Computed values

compound & system & theory & remark & ¹¹⁵In quadrupolar coupling constant C_Q [MHz] & η (EFG) \\
\hline
am-InGaZnO4 & In atom (with a share of the trapped electrons; neighbours O at 2.08, 2.17 and 2.26 Å; nearest metal Ga at 2.64 Å; 1.57 Å from the defect) at an O vacancy holding one H (charge -1; as H on metal; the missing O was bonded to 1 In, 1 Ga and 1 Zn; nearest metals In at 1.6 Å, Ga at 1.7 Å, Zn at 2.5 Å, Zn at 2.7 Å and Ga at 3.7 Å) & HSE06 on r²SCAN geometries & such values missed their lab check, which had only other elements; a learned potential made the glass; metals trap two of the electrons, and in HSE06 such forms are almost never as stable as charge +1 & 383 & 0.78 \\